Si2CGe (Pmn21) / DFT-PBEsol / length of lattice vector a: 3.383 Å / lattice constant b: 7.171 Å / length of lattice vector c: 4.875 Å
gold bismuth telluride AuBiTe4 (P2/m) / DFT-PBEsol / shortest nearest-neighbor distance: 2.721 Å
2H-WSSe, 2D sheet, 1 layer / r2SCAN+rVV10 (remark: doubtful: it includes the strain energy of another functional's geometry) / formation enthalpy: -0.71 eV per atom
indium gallium aluminum arsenide InGa2AlAs4 (P-4m2), cadmium substituting for indium, 1 in 4 / PW91 (remark: doubtful) / total spin magnetic moment of the cell: 0.000 Bohr magnetons / largest on-site spin moment: 0.000 Bohr magnetons
omega-phase Ti, (10-10) surface, 12.9 Å film / RPBE / vacuum work function: 3.49 eV; vs experiment: Ti (P63/mmc): work function 4.33 eV (clean surface in vacuum)
Ni-Al compound NiAl2 (I4/mmm) / DFT (LDA) / mean density of states in a window of roughly ±0.4 eV centred on E_F: 0.274 states/eV per atom
ordered GeS0.5Se0.5 (Pmc21), 2D sheet, 3 layers / rVV10 / ⟨d_NN⟩: 2.513 Å / thickness between the outermost atoms: 13.64 Å / average layer-to-layer distance: 5.499 Å
B2O3 (R-3c), sheet, 3 layers / r2SCAN+rVV10 / calculated E_g: 5.60 eV; vs experiment: bulk B2O3 (amorphous): optical gap 7.2 eV
ordered PtGe0.5Si0.5 (Pmc21), (010) surface, 6.1 Å film / DFT-PBE / mean density of states in a window of roughly ±0.2 eV centred on E_F: 0.537 states/eV per atom
zinc-blende GaAs (F-43m) / DFT-PBE / bulk modulus B_0: 61 GPa; vs experiment: bulk modulus 74.8 GPa (zincblende)
Co2Fe2VMnSi2 (P-4m2) / RPBE / mean density of states in a window of roughly ±0.4 eV centred on E_F: 0.496 states/eV per atom / spin polarization near the Fermi level: 78.17 % / largest on-site spin moment: 3.138 Bohr magnetons
indium gallium antimonide In2GaSb3 (P3m1), neutral vacant indium site (site 2 of 2), 24-atom cell, from the pure elements / DFT (LDA) / formation energy: 2.11 eV
GaIn3As4 (R3m), (11-20) surface, 6.5 Å film / DFT-PBE / ⟨d_NN⟩: 2.595 Å / z_max − z_min of the slab's atomic positions: 4.915 Å / shortest nearest-neighbor distance: 2.456 Å
ordered PdGe0.5Si0.5 (Pmn21) / DFT-PBEsol / volume per atom: 15.2 Å³ per atom
InCr2FeO4Cl4, sheet / DFT-PBE (remark: not the ground state) / ⟨d_NN⟩: 2.152 Å / thickness between the outermost atoms: 5.325 Å / length of lattice vector a: 3.905 Å / lattice constant b: 6.675 Å / average distance from Cr to its 4 nearest neighbors: 2.035 Å / average distance from Fe to its 4 nearest neighbors: 2.034 Å
Co-Tc compound CoTc (P4/mmm) / DFT-PBE / mass density: 10.56 g/cm3 / ⟨d_NN⟩: 2.572 Å / average distance from Tc to its 12 nearest neighbors: 2.593 Å / average distance from Co to its 12 nearest neighbors: 2.593 Å